An O atom (bonded to 1 In and 2 Ga at 1.87 to 2.18 Å) in a-InGaZnO (In:Ga:Zn = 1:4:1) (non-defective cell, melt-quench realization 5) was studied in r2SCAN with semicore states (remark: such values missed their lab check; a learned potential made the glass), where its ¹⁷O QCC (C_Q) equals 5.65 MHz. Within HSE06 on r2SCAN geometries, an O atom (bonded to 4 Zn; 3.22 Å from the defect) at an O vacancy holding one H (charge +1; as H on metal; the missing O was bonded to 1 Ga and 3 Zn; nearest metals Zn at 1.7 Å, Zn at 2.3 Å, Zn at 2.5 Å, Zn at 2.6 Å and Ga at 3.3 Å) in a-Ga-Zn-O (cation ratio Ga:Zn = 1:2) (remark: such values missed their lab check; a learned potential made the glass; includes a lasting rearrangement of the glass) is found to have a ¹⁷O QCC (C_Q) of -2.37 MHz. An O atom (bonded to 2 Ga and 1 Zn at 1.84 to 1.99 Å) in amorphous In-Ga-Zn oxide (In:Ga:Zn = 2:3:1) (defect-free, quenched sample 7) was studied in LAK on r2SCAN geometries (remark: such values missed their lab check; a learned potential made the glass), where its ¹⁷O QCC (C_Q) equals 3.76 MHz. Within r2SCAN, an O atom (bonded to 2 In and 1 Zn; 3.68 Å from the defect) at an O vacancy (charge 0; the missing O was bonded to 3 In; nearest metals In at 2.0 Å, In at 2.3 Å, In at 2.6 Å, Zn at 3.2 Å and Zn at 3.3 Å) in amorphous In-Zn oxide (In:Zn = 1:1) (remark: such values missed their lab check; a learned potential made the glass; it may ionize in a larger cell) is found to have a ¹⁷O QCC (C_Q) of 5.11 MHz and a ηQ of 0.23. Within r2SCAN, an O atom (bonded to 1 In and 2 Ga; 2.74 Å from the defect) at interstitial H (charge -1; as a hydroxyl; nearest metals In at 2.5 Å, Ga at 2.6 Å, In at 2.6 Å, In at 2.7 Å and In at 3.3 Å) in a-In-Ga-O (cation ratio In:Ga = 2:1) (remark: such values missed their lab check; a learned potential made the glass; metals trap two of the electrons, and in HSE06 such forms are almost never as stable as charge +1) is found to have a ¹⁷O QCC (C_Q) of 5.67 MHz and a ηQ of 0.64. An O atom (neighbours In at 2.13 Å (which has 5 O), In at 2.29 Å (5 O), In at 2.32 Å (6 O), In at 2.33 Å (5 O); 2.4 Å from the defect) at an O vacancy (charge 0; the missing O was bonded to 3 In; nearest metals In at 1.9 Å, In at 1.9 Å, In at 2.5 Å, In at 3.0 Å and Ga at 3.4 Å) in a-InGaZnO (In:Ga:Zn = 3:2:1) was studied in HSE06 on r2SCAN geometries (remark: such values missed their lab check; a learned potential made the glass), where its ¹⁷O QCC (C_Q) equals -2.46 MHz and its ηQ equals 0.45. Within LAK on r2SCAN geometries, an O atom (bonded to 3 Ga; 3.10 Å from the defect) at interstitial H (charge +1; as a hydroxyl; nearest metals Ga at 2.4 Å, Ga at 2.4 Å, Ga at 2.8 Å, Ga at 3.0 Å and Ga at 3.3 Å) in glassy Ga2O3 (remark: such values missed their lab check; a learned potential made the glass) is found to have a ¹⁷O QCC (C_Q) of 5.09 MHz. An O atom (bonded to 2 Ga and 1 Zn; 3.39 Å from the defect) at interstitial H (charge -1; as a hydroxyl; nearest metals Ga at 2.4 Å, Zn at 2.4 Å, Zn at 2.5 Å, Ga at 3.0 Å and Ga at 3.4 Å) in a-Ga-Zn-O (cation ratio Ga:Zn = 2:1) was studied in r2SCAN (remark: such values missed their lab check; a learned potential made the glass; metals trap two of the electrons; includes a lasting rearrangement of the glass), where its ¹⁷O QCC (C_Q) equals 5.23 MHz and its ηQ equals 0.27. Within LAK on r2SCAN geometries, an O atom (bonded to 3 In at 2.04 to 2.07 Å) in a-In-Zn-O (cation ratio In:Zn = 5:1) (non-defective cell, melt-quench realization 3) (remark: such values missed their lab check; a learned potential made the glass) is found to have a ¹⁷O QCC (C_Q) of 4.65 MHz. An O atom (of a hydroxyl; neighbours Ga at 2.02 Å (which has 5 O), Ga at 2.04 Å (5 O); H at 0.967 Å; 0.97 Å from the defect) at interstitial H (charge -1; as a hydroxyl; nearest metals Ga at 2.4 Å, Ga at 2.5 Å, Ga at 2.9 Å, Ga at 3.0 Å and Ga at 3.2 Å) in a-Ga-Zn-O (cation ratio Ga:Zn = 5:1) was studied in LAK on r2SCAN geometries (remark: such values missed their lab check; a learned potential made the glass; metals trap two of the electrons; includes a lasting rearrangement of the glass), where its ¹⁷O QCC (C_Q) equals -7.51 MHz and its ηQ equals 0.12. An O atom (bonded to 2 In and 2 Zn; 3.67 Å from the defect) at an O vacancy (charge 0; the missing O was bonded to 3 In and 1 Zn; nearest metals In at 2.0 Å, In at 2.1 Å, In at 2.5 Å, Zn at 2.8 Å and In at 3.0 Å) in amorphous In-Zn oxide (In:Zn = 2:1) was studied in HSE06 on r2SCAN geometries (remark: such values missed their lab check; a learned potential made the glass; it may ionize in a larger cell), where its ¹⁷O QCC (C_Q) equals -2.39 MHz. An O atom (bonded to 2 In and 1 Ga; 4.00 Å from the defect) at interstitial H (charge +1; as a hydroxyl; nearest metals Ga at 2.4 Å, In at 2.6 Å, In at 2.7 Å, In at 2.9 Å and In at 3.1 Å) in a-In-Ga-O (cation ratio In:Ga = 3:1) was studied in r2SCAN (remark: such values missed their lab check; a learned potential made the glass), where its ¹⁷O QCC (C_Q) equals 3.46 MHz and its ηQ equals 0.61. An O atom (bonded to 4 Zn; 2.82 Å from the defect) (the lower in coupling of 2 such) at interstitial H (charge -1; as H on metal; nearest metals Zn at 1.8 Å, In at 2.0 Å, Zn at 2.8 Å, Zn at 3.0 Å and In at 3.0 Å) in a-In-Zn-O (cation ratio In:Zn = 1:2) was studied in LAK on r2SCAN geometries (remark: such values missed their lab check; a learned potential made the glass; usually not the lowest form at this charge), where its ¹⁷O QCC (C_Q) equals -2.60 MHz. An O atom (bonded to 1 Ga and 3 Zn at 1.84 to 2.17 Å) in a-Ga-Zn-O (cation ratio Ga:Zn = 1:1) (non-defective cell, melt-quench realization 5) was studied in r2SCAN with semicore states (remark: such values missed their lab check; a learned potential made the glass), where its ¹⁷O QCC (C_Q) equals 3.22 MHz. An O atom (bonded to 2 In and 1 Ga; 3.41 Å from the defect) at an O vacancy holding one H (charge +1; as H on metal; the missing O was bonded to 2 Ga; nearest metals Ga at 1.8 Å, Ga at 2.0 Å, Ga at 2.7 Å, In at 3.3 Å and In at 3.6 Å) in a-In-Ga-O (cation ratio In:Ga = 1:2) was studied in r2SCAN (remark: such values missed their lab check; a learned potential made the glass), where its ¹⁷O QCC (C_Q) equals 5.46 MHz and its ηQ equals 0.39. An O atom (bonded to 1 Ga and 2 Zn; to 1 In, 1 Ga and 1 Zn without the defect; 2.97 Å from the defect) at interstitial H (charge -1; as a hydroxyl; nearest metals Ga at 2.3 Å, Zn at 2.4 Å, In at 2.7 Å, Zn at 2.8 Å and In at 2.9 Å) in a-InGaZnO (In:Ga:Zn = 5:1:3) was studied in HSE06 on r2SCAN geometries (remark: such values missed their lab check; a learned potential made the glass; it may ionize in a larger cell; metals trap two of the electrons, and in HSE06 such forms are almost never as stable as charge +1; includes a lasting rearrangement of the glass), where its ¹⁷O QCC (C_Q) equals 4.52 MHz. An O atom (bonded to 1 In and 3 Zn; 2.90 Å from the defect) at an O vacancy with one H 3.4 Å away (charge -1; as H on metal; the missing O was bonded to 4 Zn; the metals nearest to the vacant site are In at 1.8 Å, Zn at 1.9 Å, Zn at 1.9 Å, Zn at 2.7 Å and Zn at 3.1 Å) in a-In-Zn-O (cation ratio In:Zn = 1:3) was studied in r2SCAN (remark: such values missed their lab check; a learned potential made the glass; it may ionize in a larger cell; metals trap two of the electrons, and in HSE06 such forms are almost never as stable as charge +1), where its ¹⁷O QCC (C_Q) equals -2.19 MHz and its ηQ equals 0.44. An O atom (bonded to 2 In and 2 Zn; 3.15 Å from the defect) at an O vacancy (charge +2; the missing O was bonded to 1 Ga and 3 Zn; nearest metals Zn at 2.3 Å, Zn at 2.4 Å, Zn at 2.6 Å, Ga at 3.0 Å and Zn at 3.4 Å) in a-InGaZnO (In:Ga:Zn = 2:1:3) was studied in HSE06 on r2SCAN geometries (remark: such values missed their lab check; a learned potential made the glass), where its ¹⁷O QCC (C_Q) equals 4.25 MHz. Within LAK on r2SCAN geometries, an O atom (bonded to 1 In and 2 Ga; 3.93 Å from the defect) at interstitial H (charge -1; as a hydroxyl; nearest metals Ga at 2.3 Å, Ga at 2.5 Å, In at 2.6 Å, Ga at 2.6 Å and In at 2.9 Å) in a-In-Ga-O (cation ratio In:Ga = 1:1) (remark: such values missed their lab check; a learned potential made the glass; metals trap two of the electrons, and in HSE06 such forms are almost never as stable as charge +1; includes a lasting rearrangement of the glass) is found to have a ¹⁷O QCC (C_Q) of 5.22 MHz. Within LAK on r2SCAN geometries, an O atom (bonded to 2 In and 2 Zn; 3.10 Å from the defect) at an O vacancy with one H 2.3 Å away (charge +1; as H on metal; the missing O was bonded to 1 In, 1 Ga and 1 Zn; the metals nearest to the vacant site are In at 2.1 Å, Zn at 2.4 Å, Ga at 3.3 Å, In at 3.5 Å and Zn at 3.7 Å) in low-density a-InGaZnO4 (ρ = 5.24 g/cm³) (remark: such values missed their lab check; a learned potential made the glass; includes a lasting rearrangement of the glass) is found to have a ¹⁷O QCC (C_Q) of -2.22 MHz. Within LAK on r2SCAN geometries, an O atom (bonded to 1 In, 1 Ga and 2 Zn; 3.23 Å from the defect) at interstitial H (charge -1; as a hydroxyl; nearest metals In at 2.6 Å, In at 2.6 Å, Zn at 2.8 Å, In at 2.9 Å and Zn at 3.1 Å) in a-InGaZnO (In:Ga:Zn = 2:1:2) (remark: such values missed their lab check; a learned potential made the glass; it may ionize in a larger cell; metals trap two of the electrons, and in HSE06 such forms are almost never as stable as charge +1) is found to have a ¹⁷O QCC (C_Q) of 2.25 MHz. An O atom (bonded to 2 Ga and 1 Zn; 3.45 Å from the defect) at interstitial H (charge -1; as H on metal; nearest metals Zn at 1.6 Å, In at 2.2 Å, Zn at 2.6 Å, Ga at 2.7 Å and Ga at 3.1 Å) in a-InGaZnO (In:Ga:Zn = 1:3:6) was studied in HSE06 on r2SCAN geometries (remark: such values missed their lab check; a learned potential made the glass; usually not the lowest form at this charge; includes a lasting rearrangement of the glass), where its ¹⁷O QCC (C_Q) equals 4.87 MHz.